Q: What does r2SCAN with HSE06 band edges give for Li on Cd's site in rock-salt CdS in Fm-3m (in the growth that favours it most)?
A: The E_form (EF at midgap) is 0.42 eV.

Q: What does HSE give for a randomly mixed alloy of Ba4Nb0.25Ta1.75O9 in P6_3/m?
A: The computed electronic band gap is 5.5 eV.

Q: What does r²SCAN give for the Ga3Ca3Ge3O14(11-20) surface in P321 (2 O termination above 2 Ga)?
A: The work function is 7.9 eV.

Q: What does r²SCAN give for tin dissolved at low concentration in AgCu4Zr in F-43m (remark: it replaces Ag)?
A: The ΔH_sol at saturation is 0.09 eV and the ΔV is 4.0 Å³ per solute atom.

Q: What does r²SCAN give for the MnWTa4(100) surface in P4/mmm (half a plane of Ta2W termination above Ta2Mn)?
A: The surface relaxation Δz of the outer Ta atoms (relative to the slab center, outward positive) is -0.33 Å and the surface relaxation Δz of the outer W atoms (relative to the slab center, outward positive) is -0.18 Å.

Task: estimate the HSE result for Se incorporated on the P sublattice (Se_P) in Sr3P14 in P2_1/c (4e (0.43, 0.55, 0.82)).
Answer: trap level Et − Ev (+/0) 1.69 eV, donor ionization energy (+/0) 0.85 eV, acceptor ionization energy (0/-) 1.79 eV and trap depth Ec − Et (0/-) 0.75 eV

Q: What does DD-RSH-CAM give for the Sb vacancy (V_Sb) in IrSbTe in P2_13 (remark: further charges may be stable)?
A: The trap level Et − Ev (+/0) is 0.44 eV and the donor ionization energy (+/0) is 0.60 eV.

Task: estimate the HSE result for the Zn2CdMgSe4(102) surface in I-42m (Zn2CdMgSe4 termination above Zn2CdMgSe4, from the bulk band edges).
Answer: VBM depth below vacuum 6.4 eV